W2CrSe4Te2 (P3m1), Bi substituting for Se (site 1 of 4), 1 in 16
functional: v2-sregTM
remark: doubtful: the moment doesn't fit the electron count, so bands are partly filled on this k-mesh
net magnetic moment of the simulation cell (spin only): 9.659 μB
maximum local spin moment: 2.651 μB

Pd₂OCl₂ (#141), N substituting for O (NO), 12.5% N
functional: r2SCAN
remark: doubtful: the moment doesn't fit the electron count, so bands are partly filled on this k-mesh
net magnetic moment of the simulation cell (spin only): 0.864 μB
maximum local spin moment: 0.099 μB

Cr₄SbSe₈ (#166), Cl substituting for Se (ClSe) (3-fold site), 1 in 16
functional: HSE06
net magnetic moment of the simulation cell (spin only): 23.16 μB
maximum local spin moment: 3.213 μB

scheelite ZrGeO₄, Cd substituting for Zr (CdZr), 1 in 4
functional: MS1
net magnetic moment of the simulation cell (spin only): 2 μB
maximum local spin moment: 0.277 μB

MgSc₂MoO₆ (#146), neutral Mg on the Sc site (MgSc) (site 1 of 2), 40-atom cell
functional: TM
net magnetic moment of the simulation cell (spin only): 1 μB
maximum local spin moment: 1.548 μB

Mn₇PdN₂ (#123), Cl substituting for N (ClN), 1 in 8
functional: HSE06
remark: doubtful
net magnetic moment of the simulation cell (spin only): 107.2 μB

Ba₂CaPd₃O₆ (#69), Cu substituting for Pd (CuPd) (site 2 of 2), 1 in 6
functional: r2SCAN
net magnetic moment of the simulation cell (spin only): 1 μB
maximum local spin moment: 0.590 μB

Ag₃CuF₈ (#166), neutral native Ag interstitial (Agᵢ), 24-atom cell
functional: PBEsol
remark: doubtful: the moment doesn't fit the electron count, so bands are partly filled on this k-mesh
net magnetic moment of the simulation cell (spin only): 0.740 μB
maximum local spin moment: 0.662 μB